First-principles data

K3NaLi4S4 (space group P-43m), with the lattice vectors of NaAg3Li4S4 by r²SCAN -> calculated band gap 4.23 eV
PbZnS2 (space group P-4m2) by GGA-PBEsol (remark: without LO-TO splitting) -> highest-frequency Γ mode without LO–TO splitting 282 cm⁻¹
NiCdO4 (space group Amm2) by PBE+D3(BJ) -> largest O–ligand distance in the first coordination shell 2.511 Å
SnGe2SiO8 (space group Cmm2) by optB86b-vdW (remark: doubtful: it includes the strain energy of another functional's geometry) -> formation enthalpy -2.04 eV per atom
AlBAs2 (space group R3m), +3% [0001] uniaxial strain by r²SCAN -> mean atomic volume 18.6 Å³/atom
W2Rh3Co3 (space group Amm2) by GGA-PBEsol -> density of states within about 0.2 eV of the Fermi energy 0.666 states/eV per atom, spin polarisation near the Fermi level -7.66 %, largest atomic spin magnetic moment 0.573 Bohr magnetons
Rb2O6BrCl (space group Cm) by SevenNet-l3i5 (machine-learned potential) -> wavenumber of the lowest-lying optical phonon at the Brillouin zone centre (negative if imaginary) 45.17 cm⁻¹
chalcopyrite copper gallium diselenide (space group I-42d) by WC (remark: doubtful: the gap is so narrow that the bands may be crossed or inverted) -> calculated band gap 0.11 eV [observed: band gap = 1.7 eV (chalcopyrite, direct)]
GaAl2As3 (space group Imm2) by GGA-PBEsol (remark: doubtful) -> conduction-band effective mass 0.32 m_0
magnesium aluminate spinel (space group Fd-3m) by HSE06@PBE -> calculated band gap 7.08 eV
GaAl3N4 (space group Cm) by GGA-PBEsol -> wavenumber of the lowest-lying optical phonon at the Brillouin zone centre (negative if imaginary) 182.4 cm⁻¹, relative permittivity εr (electronic contribution, averaged over directions) 4.838, direction-averaged n(0) 2.200
HfSnSeS3, sheet, +1% uniaxial strain along a shortest lattice vector by CHGNet 0.3.0 (machine-learned potential) -> strain energy Es 0.333 meV atom⁻¹, uniaxial stress as force per unit width (positive for tension) 0.276 N/m
strontium diazenide (space group I4/mmm) by PBE+D3(BJ) -> density of states within about 0.2 eV of the Fermi energy 0.511 states/eV per atom, average vF 5.139 10⁵ m/s
Pd2AuIn (space group Fm-3m) by GGA-PBE -> density of states within about 0.2 eV of the Fermi energy 0.393 states/eV per atom, average vF 8.797 10⁵ m/s
HZO (space group Pmmn), at 3 gigapascals by GGA-PBEsol -> conduction-band effective mass 0.87 m_0
perovskite magnesium metagermanate, +3% [001] uniaxial strain by GGA-PBEsol -> largest Ge–ligand distance in the first coordination shell 1.931 Å, strain averaged over the two transverse directions -0.664 %
VWN2 (space group Pmm2) by GGA-PBE -> density of states within about 0.2 eV of the Fermi energy 0.490 states/eV per atom, average vF 3.775 10⁵ m/s
Mg2FeRhNi4C2 (space group I4/mmm) by PET-OMat-S (machine-learned potential) -> G_VRH 81.82 GPa, Hill-averaged Young's modulus 212.7 GPa, stiffness matrix element C11 259.0 GPa, stiffness matrix element C12 157.0 GPa, stiffness matrix element C13 96.79 GPa, stiffness matrix element C33 379.9 GPa
InAlPAs (space group Pmm2) by PBEsol+D3(BJ) -> mh* (harmonic average over directions) 0.193 m_0
SnSi7 (space group P-43m) by GGA-PBE -> mean atomic volume 22.1 Å³/atom
Al4PAs3 (space group Amm2) by DFT-LDA -> formation enthalpy -0.50 eV per atom
Nb2Mo2S5Se3, sheet by rSCAN -> density of states within about 0.2 eV of the Fermi energy 0.501 states/eV per atom
osarsite (OsAsS) (space group P2_1/c) by revPBE -> calculated band gap 1.21 eV [observed: optical gap = 1.3 eV (298 K, approximate, diffuse reflectance)]
Ti2NbN3 (space group C2/m), (001) plane strained biaxially by -3%, remaining dimensions unchanged by GGA-PBE -> density of states within about 0.4 eV of the Fermi energy 0.404 states/eV per atom